DFT results

vdW-DF2 run on MgCp2 adsorbed on bare Rh(111), coverage 1.01 per nm², reacted: split into MgC5H5 (on Rh) and C5H5 (on Rh), 5 Mg-C bonds opened (remark: the same calculation in r2SCAN+rVV10 missed its lab check; other products may be lower) finished: E_ads for reactive adsorption from the gas phase (negative if exothermic) = -2.18 eV
r2SCAN+rVV10//rev-vdW-DF2 run on H2O adsorbed on the Mo(110) surface precovered with 15.2 × 10^14 O atoms/cm², slab cell with a surface area of 1.12 nm² (remark: the same calculation in rev-vdW-DF2 missed its lab check on clean surfaces; the surface itself rearranges) finished: adsorption energy, with more negative values meaning stronger binding = -1.05 eV, ΔE_ads relative to the clean surface (positive = weaker adsorption) = -0.26 eV
r2SCAN+rVV10 run on amorphous Al2O3 with 7.2 OH/nm², reaction [C4H7O2]* + Mo(CO)6 → [C4H7O2]Mo(CO)5* + CO at a full inhibitor layer of butanoic acid (bound by nPrCOOH + OH* → C4H7O2* + H2O; 4.5 per nm²), in-plane cell area 1.11 nm² (remark: not checked against measurements; one patch of a glass that a learned potential made; the slab has a lower form) finished: transition-state level, with the zero of energy at the separated reactants = 1.08 eV, Ea from the adsorbed state = 1.58 eV, reaction energy before product desorption, relative to the separated reactants = 0.79 eV, overall energy change of reaction from isolated reactants to isolated products = 0.87 eV
r2SCAN run on Ge (space group Fd-3m), Pt on Ge's site at the perfect screw dislocation, Burgers vector 1/2⟨110⟩, line along ⟨110⟩, core structure: glide set, reconstructed with a double period, one defect per 16.1 Å of line finished: shortest bond length of Pt at the dislocation core in the 0 charge state = 2.41 Å, Löwdin charge on Pt at the dislocation core in charge state 0 = 0.33 e, core-centre distance of the minimum-energy site, charge 0 = 2.9 Å, excess Voronoi volume, in the undecorated dislocation core, of the lowest-energy site for defect charge 0 = 5.4 %
optB88-vdW//r2SCAN+rVV10 run on NH2/NH-terminated amorphous Si3N4 (4.3 NH2/nm², 4.3 NH/nm²), reaction N-H* + MoCl5 → N-MoCl4* + HCl at a full inhibitor layer of benzotriazole (bound by benzotriazole + NH2* → C6H4N3* + NH3; 3.4 per nm²), less one molecule per cell,, in-plane cell area 1.16 nm² (remark: not checked against measurements; from a constrained structure, not a true saddle; its edge-sharing tetrahedra may be unusually reactive; one patch of a glass that a learned potential made; the products lie above the transition state; the slab has a lower form) finished: transition-state level, with the zero of energy at the separated reactants = -0.96 eV, ΔE‡ shift of the TS level by the inhibitor (inhibited − uninhibited, best site on each) = 0.06 eV
HSE06 run on IGZO (space group No. 10), W-for-Ga substitution, cation-ordered phase, lowest-total-energy configuration at each defect charge (remark: the supercell may bias an open shell's anisotropy; not checked against measurements) finished: algebraically smallest eigenvalue of Pij, the elastic dipole tensor, in the +1 charge state with EF at the valence-band edge (positive if the crystal expands) = 5.6 eV, second-largest principal value of the elastic dipole tensor Pij at q = +1 with the Fermi level at the valence band edge (positive sign for expansion) = 6.3 eV, maximum principal elastic dipole, charge +1, EF − E_VBM = 0 (positive for expansion) = 12.4 eV
rev-vdW-DF2 run on CHCCHCHCHCHO* + O* -> CHCCHCCHCHO* + OH* on Ru (0001) (remark: this method missed its lab check) finished: activation energy relative to the separately adsorbed reactants = 1.52 eV
PBEsol on r2SCAN+rVV10 geometries run on TiN(001)/P4mm-BaTiO3(001)/TiN(001) capacitor under short-circuit boundary conditions, 16 cation planes thick, ending in TiO2 below and BaO above, rock-salt TiN strained to fit the film, abrupt single-domain model, polarized away from the top interface (remark: the same calculation in HSE06 missed its lab check; the electrode is strained by up to 6.1%; carriers spilled into the film in r2SCAN+rVV10, so barriers and fields reflect a pinned band edge, not the interface; rough, as the potential in the film isn't linear) finished: n-type SBH (polarization away from the interface) = -0.52 eV, electron barrier height for polarization directed toward the interface = -0.09 eV, Schottky barrier for holes ΦBp (P away from the contact) = 2.35 eV, Φp (P pointing toward the interface) = 1.92 eV